V2NbTa2C5 [I4/mmm], (110) surface, 6.5 Å film by HSE06 (remark: doubtful: it includes the strain energy of another functional's geometry) → surface energy 1.4 J m-2